Calculations on trigonal CaSnWO6 [P312] with GGA-PBEsol yield an isotropic shear modulus μ (Hill approximation) of 46.25 GPa, a Young's modulus (Voigt–Reuss–Hill average) of 120.3 GPa, a c11 of 229.8 GPa, a c12 of 119.2 GPa and a c13 of 55.89 GPa.